DFT results

| Compound | Symmetry | Case | Theory | Remark | Work function [eV] |
|---|---|---|---|---|---|
| Ga2BAs3 | I-4m2 | (100)-oriented surface, film thickness 5.6 Å | r2SCAN+D3(BJ) | doubtful | 5.04 |
| iron disilicide (FeSi2) | - | (110)-oriented film, thickness: approx. 8 Å | WC | - | 4.83 |
| Ti2Cr2CN3 | R-3m | (11-20)-oriented surface, film thickness 7.4 Å | LDA | doubtful | 4.18 |
| PdBiAs | P2_13 | (001)-oriented surface, film thickness 9.5 Å | PBEsol | - | 4.42 |
| Fe3CoNi | P4mm | (110)-oriented surface, film thickness 6.9 Å | HISS | - | 4.02 |
| SrZnGa2 | Cmcm | (001)-oriented surface, film thickness 13.4 Å | HSE06 | - | 2.23 |
| TiSn3S2Se6 | - | Te_S defect (next to 2 Sn and 1 Ti) in a sheet, Te doping level: 12.5% | PBEsol | - | 5.76 |
| VAu3 | P4/nmm | (100)-oriented surface, film thickness 7.8 Å | LDA | - | 4.78 |
| TaPt5 | Cmmm | (010)-oriented surface, film thickness 5.9 Å | HSE06 | doubtful | 4.78 |
| BaPd2Al | Pmmn | (100)-oriented surface, film thickness 8.6 Å | PBEsol | - | 3.18 |
| Mn2Ga2Si | - | (0001) film, about 10 Å thick (on the ordered crystal's own axes), with Al for the outermost Ga | vdW-DF-cx | - | 4.15 |
| AgZn2Ga | P4/mmm | (110)-oriented surface, film thickness 7.2 Å | PBEsol | - | 4.43 |
| HfTi4C5 | I4/mmm | (110) surface, 6.6 Å film | r2SCAN | - | 4.22 |
| V4Rh5 | I4/mmm | (100)-oriented surface, film thickness 8.0 Å | HSE12 | - | 4.16 |
| PtSTe | P2_1/m | (001)-oriented surface, film thickness 13.4 Å | TM | - | 4.69 |
| TaW2Mo2 | R-3m | (0001)-oriented surface, film thickness 13.7 Å | r2SCAN | - | 4.04 |
| HfZr3Nb | - | (010) film, about 14 Å thick (on the ordered crystal's own axes) | r2SCAN | - | 3.80 |
| LaCuNiGe2 | I-4m2 | (100) surface, 6.3 Å film | SG4 | - | 3.73 |
| CaAu4Cd2 | I4/mmm | (100)-oriented surface, film thickness 3.5 Å | PBEsol | - | 4.93 |
| TaNi3 | R-3m | (0001) surface, 19.2 Å film | HISS | - | 5.08 |
| SrRuGa | P4/nmm | (101)-oriented surface, film thickness 11.3 Å | HSE06 | - | 3.77 |
| SrCaSn6 | R-3m | (0001) surface, 10.9 Å film | PBEsol | - | 3.42 |
| Mn3Fe3Co | R3m | (11-20) surface, 6.1 Å film | optPBE-vdW | not the ground state; doubtful | 4.27 |
| Rh2Ni3 | Immm | (001) surface, 12.8 Å film | WC | - | 4.46 |
| TaRu | - | (010)-oriented film, thickness: approx. 10 Å | optB86b-vdW+SOC | - | 4.40 |
| AlNbCN | P3m1 | (11-20)-oriented surface, film thickness 8.1 Å | LDA | - | 3.85 |
| Y2Sc2AlN5 | C2/m | (100)-oriented surface, film thickness 4.7 Å | HSE06 | - | 3.30 |
| Co5Pd | P-3m1 | (10-10)-oriented surface, film thickness 6.6 Å | HSE06 | doubtful: the cells may be in different spin or electronic states, so their differences needn't come from the stated change | 4.36 |
| CmPd3 | Pm-3m | (111)-oriented surface, film thickness 9.4 Å | PBEsol | not the ground state | 4.02 |
| BaMgAg | I4/mmm | (100)-oriented surface, film thickness 4.7 Å | PBEsol | - | 2.60 |
| Co2Pt2NiAl | - | (010)-oriented film, roughly 7 angstroms thick, using the ordered phase's crystallographic axes, outermost aluminum atoms replaced by ruthenium | r2SCAN | doubtful | 4.86 |
| In5Se | Cm | (010)-oriented surface, film thickness 3.8 Å | SOGGA | doubtful: the cells may differ in a second way, such as a distortion that only some of them made, so their differences needn't come from the stated change | 4.16 |